Computed values

r2SCAN+rVV10 run on Cs2Cr2USe6 (C2/m), at 600 K finished: lattice thermal conductivity (κ_l) along [100] = 0.90 W m-1 K-1, κ_L,b = 0.83 W m-1 K-1, lattice thermal conductivity along the c axis = 0.46 W m-1 K-1
r2SCAN run on HfAg2F6 (P-62m), at 300 K finished: lattice thermal conductivity (κ_l) along [100] = 1.1 W m-1 K-1, κ_L,b = 1.1 W m-1 K-1, lattice thermal conductivity along the c axis = 3.1 W m-1 K-1
r2SCAN+U run on GaFeMn2O6 (P1), at 300 K finished: lattice thermal conductivity (κ_l) along [100] = 7.6 W m-1 K-1, κ_L,b = 7.6 W m-1 K-1, lattice thermal conductivity along the c axis = 8.5 W m-1 K-1
r2SCAN run on BaB4Se7 (Pmn21), at 300 K finished: lattice contribution to the thermal conductivity = 3.5 W m-1 K-1, κ_L (isotopically pure) = 3.7 W m-1 K-1, lattice thermal conductivity at a grain size of 100 nm = 2.3 W m-1 K-1, phononic thermal diffusivity = 2.0 mm²/s, isochoric volumetric heat capacity = 1.71 MJ/(m³ K), heat-capacity-weighted anharmonic phonon linewidth as a percentage of frequency = 0.85